DFT results

In the lab, CdCr2S4 (Fd-3m) shows an optical gap of 1.6 eV (spinel, 300 K, approximate). r2SCAN+rVV10 gives spinel CdCr2S4 (Fd-3m) a theoretical band-gap energy of 1.3 eV.

HSE06 hybrid DFT gives LiSmO2 (P4/mmm, #123) (remark: 4f levels left out) a theoretical band-gap energy of 2.1 eV.

HSE06 hybrid DFT gives KBe2F5 (C2, #5) a theoretical band-gap energy of 9.9 eV.

r2SCAN+U predicts that Sr2MnO3F (P4/nmm, #129) has a theoretical band-gap energy of 1.3 eV.